Q: What does PBEsol give for Mg<sub>2</sub>STe (space group P3m1, no. 156)?
A: The elastic constant C33 is 64.41 GPa, the elastic constant C44 is 11.93 GPa, the Poisson's ratio (Hill average) is 0.358, the longitudinal speed of sound in a polycrystal is 4.439 km/s, the transverse speed of sound in a polycrystal is 2.086 km/s and the elastic Debye temperature is 231.6 K.

Task: estimate the MACE-MPA-0 (machine-learned potential) result for MgTi2O5 (space group Cmc21).
Answer: energy relative to the Cmcm structure 18.03 meV/atom

Q: What does PBE give for ZrSiC<sub>2</sub> (space group P3m1, no. 156) (P3m1 ordered phase, 38% dissimilar pairs)?
A: The volume is 13 Å³ per atom.

Q: What does PBE give for ZrTiSi2 (space group Pmn21) (-1.6% biaxial strain in the (001) plane)?
A: The longest distance from Zr to its first shell of neighbours is 2.932 Å and the strain normal to the (001) plane is 0.838 %.

Task: estimate the revPBE result for Ba<sub>2</sub>ZrNbO<sub>6</sub> (space group P4/mmm, no. 123) (-3% [001] uniaxial strain).
Answer: calculated band gap 0.0 eV

Task: estimate the PBEsol result for PZT 50/50 (space group I4mm, no. 107).
Answer: calculated band gap 2.2 eV

Q: What does r2SCAN give for lanthanum tantalate (space group P2/c, no. 13) (+1% [001] uniaxial strain)?
A: The lattice constant a is 5.306 Å, the lattice constant b is 5.700 Å, the lattice constant c is 5.535 Å, the density is 7.671 g/cm³, the mean distance to the nearest neighbour is 2.004 Å and the shortest distance from Ta to its first shell of neighbours is 1.867 Å.

Q: What does PBEsol give for CuPt-ordered In<sub>2</sub>PAs (-1% (0001) biaxial strain)?
A: The volume is 26 Å³ per atom.